Calculated properties

HSE06 predicts that tin at the selenium position (Sn(Se)) in MgSe₈Zn₇ in F-43m (ordered alloy, 16e, Zn×4 at 2.47 Å on average) (remark: a further charge may be stable) has a highest stable charge of 4 e.

r2SCAN gives tungsten at the indium position paired with interstitial oxygen (W(In)–Oᵢ) in GaInO₄Zn in P2/m (ordered cation arrangement, at the In site with 6 O nearest neighbours, mean distance 2.19 Å, net magnetization 0 μB in charge state +1 and 1 μB in charge state 0, metastable structure in charge state +1) (remark: one charge would lose its carrier to a band) a mass-weighted displacement ΔQ between the charge states (+1/0) of 2.18 amu^½ Å and a largest displacement of an atom between the charge states (+1/0) of 0.12 Å.

PBE0-D3(BJ) on a saddle from the learned potential OrbMol-v2 gives the gas-phase abstraction SiHCl3 + F → SiCl3 + HF (remark: not checked against measurements; DFT didn't confirm this saddle) a transition-state electronic energy relative to the separated reactants (doublet path) of -3.8 kJ/mol.

r²SCAN on r²SCAN+rVV10 geometries predicts that a vacuum-separated Hf₀.₅Zr₀.₅O₂ (001) slab containing 6 cation layers and constructed from the monoclinic structure (space group P21/c) (planes alternating Hf and Zr, 2×1 in-plane supercell, unpassivated, 2 Sm substituting Hf plus 1 O vacancy per 53 Å² surface cell, dopants in the second cation layer from the lower-vacuum-level face of the undoped film) (remark: the same calculation in r2SCAN+rVV10 missed its lab check; includes a rearrangement of a face with the dopants in the middle) has a segregation energy from the film's middle (negative if favorable) of 0.081 eV per Sm.

PW6B95-D3(BJ)//ωB97X-D3(BJ) predicts that the gas-phase oxidative addition Ru(CO)3 + H2S → RuH(SH)(CO)3 (remark: the same calculation in ωB97M-V missed its lab check on transition metals' reaction enthalpies) has a reaction enthalpy at 298 K of -185.7 kJ/mol.

rev-vdW-DF2 predicts that an ordered monolayer of the phosphonic acid C7H9O3P (R-PO(OH)2 → RPO3H* + H*, R = benzyl, H* on a surface anion) on bare SnO₂(110) in the rutile structure (remark: not checked against measurements; sensitive to the slab's thickness; a small difference, which magnifies errors; at one density or more, not every molecule is bonded to the surface; at one density or more, a proton has passed between the heads, so the equation gives their average form) has a reaction energy per added molecule (on going from 3.11 to 4.66 per nm², negative if favourable) of -1.3 eV.

r²SCAN+rVV10 predicts that a (110) superlattice of perovskite BaTiO3 and BaSnO3 (3 and 1 cation planes in turn, stress-free, space group Pmm2) (remark: not checked against measurements) has a share of O in the valence band edge of 0.99, a share of Ti in the conduction band edge of 0.93 and a share of O in the conduction band edge of 0.05.

HSE06 ΔSCF on r²SCAN geometries gives germanium at the yttrium position paired with germanium at the yttrium position (Ge(Y)–Ge(Y)) in bixbyite O₃Y₂ (charge -2, on the Y site with 6 O at 2.25 to 2.33 Å and the Y site with 6 O at 2.28 Å, atom: Ge with 3 O at 1.91 to 2.03 Å, part of the defect) (remark: such values missed their lab check) a core-level Ge 2p binding-energy shift (relative to Ge on Y's site at charge +1) of -2.20 eV.

PBEsol on r²SCAN geometries predicts that an extra Au atom in amorphous SiO2 (charge 0, mean over cells' lowest sites) (remark: not checked against measurements; a learned potential made the glass) has a solution energy (against bulk Au) of 3.53 eV and a solution energy (against a free Au atom) of -0.20 eV.

r²SCAN+rVV10 predicts that vacant O site near the boundary between non-crystalline Al₂O₃ and non-crystalline SiO₂ (6.1 Å into the amorphous SiO2 from interface 1, total charge 0, reaction: among the atoms of Si-Si + a free H atom, a step that forms Si-H) (remark: one path at one site in one model; a more direct path may be much lower; may include a change elsewhere in the stack; the start is hardly a minimum; not checked against measurements) has a forward barrier of 0.02 eV.

r²SCAN ΔSCF gives iridium at the zirconium position (Ir(Zr)) in baddeleyite (O₂Zr) (charge -3, atom: Zr with 7 O at 2.09 to 2.29 Å and 1 Ir at 2.68 Å, 2.7 Å from the defect) (remark: such values missed their lab check, which had only other elements) a core-level Zr 3d binding-energy shift (relative to the perfect crystal) of -1.21 eV, an initial-state part of the Zr 3d shift (relative to the perfect crystal) of -0.91 eV and a final-state (screening) part of the Zr 3d shift (relative to the perfect crystal) of -0.30 eV.

HSE06 on r²SCAN geometries gives an O atom (bonded to 3 Ga; 2.77 Å from the defect) at interstitial H (charge +1; as a hydroxyl; nearest metals Ga at 2.3 Å, Ga at 2.5 Å, Ga at 2.5 Å, Ga at 2.7 Å and Ga at 3.2 Å) in a-InGaO (In:Ga = 1:5) (remark: such values missed their lab check; a learned potential made the glass) a quadrupole coupling C_Q of ¹⁷O of 5.44 MHz.

r2SCAN gives aluminum interstitial at the C-core Lomer edge dislocation in CSi in F-43m (Burgers vector 1/2⟨110⟩, line along ⟨110⟩, glide plane (001), core structure: 5/7 ring, one defect per 12.3 Å of line) (remark: not checked against measurements; the crystal between the cell's cores is strongly sheared) a transition level above the bulk valence band (+3/-1, at the core) of 0.93 eV.

PBEsol predicts that rutile-type TiO₂ with 1 C substituted for Ti per 16 formula units (stress-free, space group Cm, the ideal rutile cell's axes a ≤ b) (remark: not checked against measurements; undoped rutile TiO2 comes out much too soft; includes local shifts around the defects) has a mean polar displacement of Ti along a of 0.008 Å, a mean polar displacement of Ti along b of 0.041 Å and a mean polar displacement of Ti along c of 0.000 Å.

B3LYP-D4/C-PCM predicts that the fifth intermediate in the aqueous cleavage of the Si-N bond of Si(NH2)2(OH)-NH2 (a cluster model of silicon nitride) by HF with H3PO4 (3 further explicit waters, etchant at 1 mol/L, its parts already together, associative path; at this point: adduct) has a Si-N distance (bond to the leaving group) of 1.944 Å, a Si-F distance (new bond) of 1.683 Å and an angle between the new bond and the bond to the leaving group of 87 degrees.

r2SCAN gives N_O defect near the interface between amorphous Al₂O₃ and the amorphous InGaZn₄O₇ beneath it (distance to interface 1 = 0.0 Å, in a-Al₂O₃, nearest neighbors 2 × Al, 2 × Zn) (remark: one site in one model; a metastable level in HSE06; the glass itself may hold the carrier; includes a wider rearrangement of the stack; the same calculation in HSE06 missed its lab check) a transition level above valence band of amorphous InGaZn4O7 (+2/-1) of 0.68 eV.